First-principles data

| Compound | Space group | Case | Method | Remark | Lattice thermal conductivity within one 100 nm grain (a) [W/(m K)] | Lattice thermal conductivity within one 100 nm grain (b) [W/(m K)] | Lattice thermal conductivity within one 100 nm grain (c) [W/(m K)] |
|---|---|---|---|---|---|---|---|
| Sr2MnHfSe5 | Cmc21 | at 300 K | r²SCAN+rVV10 | - | 1.5 | 0.59 | 0.54 |
| Sr2CrOsO6 | R-3 | at 300 K | r²SCAN+U | - | 3.2 | 3.2 | 3.5 |
| PbFCl-type terbium oxychloride | - | evaluated at temperature T = 300 K | r2SCAN | - | 6.2 | 6.2 | 1.2 |
| monoclinic Li2CrF6 | P2_1/c | evaluated at temperature T = 300 K | r²SCAN+U | - | 2.6 | 2.6 | 2.2 |
| monoclinic niobium dioxide (NbO2) | P2_1/c | evaluated at temperature T = 300 K | r2SCAN | - | 6.1 | 5.8 | 6.3 |
| Mg4V2O9 | P-3c1 | at 600 K | r2SCAN | - | 2.6 | 2.6 | 2.6 |
| alpha-magnesium chloride | R-3m | evaluated at temperature T = 600 K | r²SCAN+rVV10 | - | 4.2 | 4.2 | 0.54 |
| orthorhombic NaCaAsO4 | Pnma | evaluated at temperature T = 600 K | r2SCAN | - | 1.6 | 1.9 | 1.8 |
| Cd2OTe | I-42d | at 300 K | r2SCAN | - | 1.5 | 1.5 | 1.4 |
| Cu3TaTe3S | R3m | at 300 K | r²SCAN+rVV10 | - | 2.7 | 2.7 | 2.6 |
| monoclinic MnScO3 | P2_1/c | evaluated at temperature T = 300 K | r²SCAN+U | - | 2.8 | 2.9 | 2.6 |
| orthorhombic Sr2BiGaSe5 | Cmc2_1 | evaluated at temperature T = 300 K | r²SCAN+rVV10 | - | 1.9 | 0.55 | 0.72 |
| triclinic TeSeF | P-1 | evaluated at temperature T = 300 K | r²SCAN+rVV10 | metallic, and in good metals electrons carry most of the heat; the lattice part leaves out scattering by electrons, so may be too high | 4.8 | 1.3 | 1.4 |
| rhombohedral Y4AgBiS8 | R3m | evaluated at temperature T = 600 K | r²SCAN+rVV10 | - | 0.77 | 0.77 | 0.73 |
| tetragonal ordered SrSe0.25S0.75 | P4/mmm | evaluated at temperature T = 300 K | r²SCAN+rVV10 | - | 5.9 | 5.9 | 3.9 |